DFT results

Task: estimate the HSE result for an O vacancy near the interface of Al2O3 on GaN(0001) (1.7 Å into the amorphous Al2O3 from interface 2, the N face, (000-1), of GaN against Al2O3, at a site bonded to 3 Al) (remark: one site in one model; the defect moves or rebonds away from this site; a lower structure may be missing; this method missed its lab check).
Answer: transition level above valence band of GaN (+2/0) 2.30 eV, transition level below conduction band of GaN (+2/0) 0.91 eV, transition level above valence band of amorphous Al2O3 (+2/0) 3.56 eV and transition level below conduction band of amorphous Al2O3 (+2/0) 1.88 eV

Q: What does HSE give for missing N atom near the interface of a SiO<sub>2</sub> film on GaN(1-100) (in the GaN, 0.6 Å away from interface 2, site bonded to 3 gallium and 1 silicon atoms) (remark: one site in one model; the defect moves or rebonds away from this site; includes a wider rearrangement of the stack; not converged with the cell's size; this method missed its lab check)?
A: The transition level above valence band of GaN (+3/+1) is 1.32 eV, the transition level below conduction band of GaN (+3/+1) is 1.89 eV, the transition level above valence band of amorphous SiO2 (+3/+1) is 2.59 eV and the transition level below conduction band of amorphous SiO2 (+3/+1) is 4.89 eV.